The reaction O-H* + Ru(tmm)(CO)3 → O-Ru(CO)3(tmm·H)* (Ru(tmm)(CO)3 = tricarbonyl(trimethylenemethane)ruthenium) at a full inhibitor layer of pivalic acid (bound by tBuCOOH + OH* → C5H9O2* + H2O; 2.8 per nm²), less one molecule per cell, on amorphous SiO2 with 4.1 OH per nm² (1.45 nm² cell) was studied in r2SCAN+rVV10 (remark: not checked against measurements; an unconfirmed saddle; one patch of a glass that a learned potential made; the slab has a lower form), where its TS energy relative to separated reactants equals 0.91 eV, its energy barrier with respect to the adsorbed state equals 1.63 eV and its ΔE_TS = E_TS(with inhibitor) − E_TS(without inhibitor), best site on each surface equals 0.74 eV.
The reaction Mo(NtBu)2(NMe2)2 → Mo(NtBu)(NMe2)2* + NtBu* (Mo(NtBu)2(NMe2)2 = bis(tert-butylimido)bis(dimethylamido)molybdenum) at a full inhibitor layer of acetylacetone (enol) (bound by Hacac → C5H7O2* + ½ H2; 2.7 per nm²), less one molecule per cell, on bare W(110) (1.48 nm² cell) was studied in rev-vdW-DF2//r2SCAN+rVV10 (remark: not checked against measurements; the inhibitors move aside, over an unknown barrier), where its TS energy relative to separated reactants equals 1.25 eV, its energy barrier with respect to the adsorbed state equals 1.43 eV, its ΔE_TS = E_TS(with inhibitor) − E_TS(without inhibitor), best site on each surface equals 5.70 eV and its reaction energy with the products still adsorbed, referenced to the separated reactants equals 0.39 eV.
The reaction Mo(PhEt)2 → C16H19Mo* + H* (by C-H scission; Mo(PhEt)2 = bis(ethylbenzene)molybdenum) on pristine Ru(0001) (lateral cell area: 1.01 nm²) was studied in r2SCAN+rVV10 (remark: this method missed its lab check on barriers; a structure isn't fully relaxed; crowded by its periodic images), where its TS energy relative to separated reactants equals -3.04 eV.
Within rev-vdW-DF2//r2SCAN+rVV10, the reaction O-H* + HfCp(NMe2)3 → O-Hf(C5H5)(NMe2)2* + HNMe2 (HfCp(NMe2)3 = (cyclopentadienyl)tris(dimethylamido)hafnium) at a full inhibitor layer of methanethiol (bound by MeSH + OH* → CH3S* + H2O; 3.3 per nm²) on amorphous HfO2 with 6.7 OH/nm² (lateral cell area: 1.19 nm²) (remark: not checked against measurements; a spectator ligand has slipped on or left its metal; one patch of a glass that a learned potential made; the top may be a constrained point on the way into the layer) is found to have a TS energy relative to separated reactants of 0.93 eV, an energy barrier with respect to the adsorbed state of 1.81 eV and a ΔE_TS = E_TS(with inhibitor) − E_TS(without inhibitor), best site on each surface of 2.33 eV.
The reaction [C5H7O2]* + Hf(OtBu)4 → OtBu* + [C5H7O2]Hf(OtBu)3 (Hf(OtBu)4 = tetrakis(tert-butoxo)hafnium) at a full inhibitor layer of acetylacetone (enol) (bound by Hacac + NH2* → C5H7O2* + NH3; 3.4 per nm²), less one molecule per cell, on amorphous Si3N4 with 4.3 NH2 and 4.3 NH per nm² (1.16 nm² cell) was studied in optB88-vdW//r2SCAN+rVV10 (remark: not checked against measurements; from a constrained structure, not a true saddle; its edge-sharing tetrahedra may be unusually reactive; one patch of a glass that a learned potential made; the slab has a lower form), where its TS energy relative to separated reactants equals 3.07 eV.
Within rev-vdW-DF2//r2SCAN+rVV10, the reaction [C2H5O]* + Mo(NtBu)2(NMe2)2 → NMe2* + [C2H5O]Mo(NtBu)2(NMe2) (Mo(NtBu)2(NMe2)2 = bis(tert-butylimido)bis(dimethylamido)molybdenum) at a full inhibitor layer of ethanol (bound by EtOH + OH* → C2H5O* + H2O; 5.4 per nm²) on amorphous Al2O3 with 7.2 OH per nm² (1.11 nm² cell) (remark: not checked against measurements; from a constrained structure, not a true saddle; one patch of a glass that a learned potential made; the constraint may raise the top; the products lie above the transition state; the slab has a lower form) is found to have a TS energy relative to separated reactants of 1.27 eV.
The reaction MoO2Cl2 → MoO2Cl* + Cl* at a full inhibitor layer of pivalic acid (bound by tBuCOOH → C5H9O* + O* + ½ H2; 2.6 per nm²) on bare Mo(110) (1.54 nm² cell) was studied in rev-vdW-DF2//r2SCAN+rVV10 (remark: not checked against measurements; the top may be a constrained point on the way into the layer), where its TS energy relative to separated reactants equals 0.11 eV.